| compound | case | functional | remark | result |
|---|---|---|---|---|
| single interstitial La atom in a-ZrSiO4 | mean over the most stable site of each cell | r2SCAN | not checked against measurements; a learned potential made the glass; charge or spin leaves the guest in some cells | trap level E_t − E_v (+3/+2) 3.05 eV |
| reaction Ir(EtCp)(cod)* → Ir(cyclo[CCH2CH2CHCHCH2CH2CH])(EtCp)* + H* on Ir(211) precovered with 7.7 CO per nm² | 1.82 nm² cell, cod: 1,5-cyclooctadiene | r2SCAN+rVV10//rev-vdW-DF2 | the same calculation in rev-vdW-DF2 missed its lab check on clean surfaces' barriers; the barrier may be too high, as the path starts above the reactants' lowest state; any barrier to entering the layer is left out | TS energy vs. gas-phase reactant -0.64 eV |
| amorphous In-Ga-Zn oxide (In:Ga:Zn = 4:2:3) | In atom (with a share of the trapped electrons; neighbours O at 2.13, 2.18, 2.36, 2.38 and 2.58 Å; nearest metal In at 2.84 Å; 1.78 Å from the defect) at an O vacancy holding one H (charge -1; as H on metal; the missing O was bonded to 2 In and 1 Ga; nearest metals In at 1.8 Å, In at 1.8 Å, Ga at 2.1 Å, In at 3.1 Å and Ga at 3.2 Å) | r2SCAN | not checked against measurements; a learned potential made the glass; it may ionize in a larger cell; metals trap two of the electrons, and in HSE06 such forms are almost never as stable as charge +1; without the cell's charged background, about 0.2 eV higher per unit of positive charge; with the core hole its sign may differ | initial-state ΔBE(In 1s) vs. the In mean in the defect-free film 0.15 eV; In 1s binding energy shift in the initial-state approximation, relative to the same atom without the defect 0.09 eV |
| reaction Ti(N(CH3)2)2Cl* → Ti(N(CH3)2)Cl* + N(CH3)2* on N/Ti-terminated TiN(100) | - | rev-vdW-DF2 | - | Ti–N distance in the transition state, breaking bond 3.41 Å; absolute value of the transition-state imaginary frequency, frozen slab 148 cm^-1; q_ads(TS), net Bader charge -0.58 e; zero-point vibrational energy correction to the forward reaction barrier -0.04 eV |